{"compound": "RbSn3As3", "space_group": "Pnma", "method": "r2SCAN+rVV10", "E_form [eV atom⁻¹]": -0.33}
{"compound": "Nb6NiPd", "space_group": "Pm-3", "method": "r2SCAN+rVV10", "total magnetic moment per atom [μB/atom]": 0.00}